Computed values

r2SCAN gives TiMn₂Fe₅ [I4/mmm] (biaxial ε_∥ = -3%, (001) plane) (remark: doubtful) an atomic volume of 12.6 Å^3/atom. PET-OMAD-S (machine-learned potential) predicts that Al₃B₂As₅ [Imm2] has a softest optical mode frequency at q = 0 (negative if unstable) of 70.88 1/cm. r2SCAN gives Ti₂TaMoC₃ [P1̄] (biaxial ε_∥ = -1%, (010) plane) an atomic volume of 11.6 Å^3/atom. SCAN+rVV10 predicts that indium(III) arsenide (InAs) [P6₃/mmc] has a density of states within about 0.2 eV of the Fermi energy of 0.356 states/eV per atom and a mean carrier speed at the Fermi energy of 7.513 10⁵ m/s. PET-OMat-S (machine-learned potential) gives RbScTe₂ [R3̄m] (remark: without LO-TO splitting) a highest phonon wavenumber at q = 0 (without LO–TO splitting) of 224 1/cm. MS2 predicts that ZrV2SiC4 [P3m1] has a density of states within about 0.2 eV of the Fermi energy of 0.594 states/eV per atom. HSE06 gives FePb2C6N6 [P-3] a calculated band gap of 4.80 eV. RPA@r2SCAN gives Zr₂Ti₂B₃ [C2/m] a ΔE_f of -0.34 eV atom⁻¹.